DFT-PBEsol predicts that anion-substituted WZ GaN ([P] = 8.33% of anions) (no applied stress or strain, Ga48P4N44 cell, mono-domain) (remark: not checked against measurements) has an elastic constant C11 of 313 GPa, an elastic constant C12 of 118 GPa, an elastic constant C13 of 86 GPa, an elastic constant C33 of 353 GPa and an elastic constant C44 of 84 GPa.

rev-vdW-DF2 gives the band of the less bonded S-H stretch of hydrogen-bonded SH2 bonded to Zn (the lower in wavenumber of 2 such; one mode per cell) at the reacting site after the step S-H* + SiMe3(NMe2) → S-SiMe3* + HNMe2 on cubic (zinc-blende) ZnS(110) with H2S adsorbed two-thirds molecularly and one-third dissociatively as SH and H, at one molecule per surface Zn site (cell covering 1.2 square nanometres) (remark: the product may have lower forms) a harmonic wavenumber of 2263 cm-1.

ωB97M-V/SMD//B3LYP-D4 predicts that the reaction Si(OSiH3)(OH)F-OSiH3 + HF + HCl (aq, Si-O cleavage, SiO2 cluster model) (3 extra explicit H2O, [preassociated etchant] = 1 M, associative mechanism) (remark: this method missed its lab check; in ωB97M-V/SMD it lies below a neighboring minimum, so is no barrier from that side) has a Gibbs energy of the second transition state relative to the separated reactants (H transfer, 25 °C) of 37.9 kJ/mol.

r²SCAN+rVV10 gives the band of the N-H stretch of hydrogen-bonded NH2 bonded to Hf and Si (the higher in wavenumber of 2 such; one mode per cell) at the reacting site before the step N-HfCl2(NH2)* + NH3 → N-HfCl(NH2)2* + HCl (earlier: HfCl4 binds at N-H and loses Cl as HCl, then NH3 replaces the grafted group's Cl with NH2, releasing HCl) on β-Si3N4(0001) functionalized with NH2 at 6.0/nm² and NH at 6.0/nm² (cell covering 1.5 square nanometres) (remark: such values missed their lab check in r2SCAN+rVV10; rough for a hydrogen-bonded group) an anharmonic wavenumber (Morse estimate) of 3194 cm-1.